amorphous InGaZnO4, Ga atom (bonded to 4 O; to 5 O without the defect; 2.28 Å from the defect) at an O vacancy (charge +2; the missing O was bonded to 2 Ga and 1 Zn; nearest metals Zn at 1.8 Å, Ga at 2.2 Å, Ga at 2.3 Å, Zn at 2.9 Å and Zn at 3.4 Å); LAK on r²SCAN geometries (remark: such values missed their lab check; a learned potential made the glass); ⁷¹Ga QCC (C_Q): -12.2 MHz